Simulation summary

Crystal	Space group	Case	Method	Result
PtAu4Zn4	I4/mmm	-	vdW-DF3-opt2	density of states within about 0.2 eV of the Fermi level 0.341 states/eV per atom
Ru3Ni	Pmm2, no. 25	(001) biaxial strain, ε = +1.5%	PBEsol	density of states within about 0.2 eV of the Fermi level 1.013 states/eV per atom; mean Fermi velocity 3.595 10⁵ m/s; energy relative to the unstrained cell 9.763 meV/atom; mean in-plane stress, positive in tension 8.509 GPa
Sc3CoGa3Ge2	P-62m, no. 189	-	LDA	density of states within about 0.2 eV of the Fermi level 0.324 states/eV per atom
AlB2-type TaB2	P6/mmm	-0.5% uniaxial strain along [0001]	r2SCAN	density of states within about 0.2 eV of the Fermi level 0.318 states/eV per atom; mean Fermi velocity 9.158 10⁵ m/s; energy relative to the unstrained cell 0.274 meV/atom; uniaxial stress, positive in tension -1.682 GPa
V2B	I4/mcm, no. 140	at p = 5 GPa	PBEsol	density of states within about 0.2 eV of the Fermi level 0.603 states/eV per atom
CoPt2Cu2	P-3m1	-	OFR2	density of states within about 0.2 eV of the Fermi level 0.758 states/eV per atom; spin polarisation near the Fermi level -52.14 %; largest spin moment on one atom 1.901 μB
MoS2	P63mc	on the lattice of VS2	rev-vdW-DF2	density of states within about 0.2 eV of the Fermi level 0.379 states/eV per atom
MgCeNi2P2	P-3m1, no. 164	-	r2SCAN	density of states within about 0.2 eV of the Fermi level 0.539 states/eV per atom; shear modulus (Hill average) 52.33 GPa; Young's modulus (Hill average) 134.4 GPa; elastic constant C11 252.5 GPa; elastic constant C12 105.8 GPa; elastic constant C13 73.52 GPa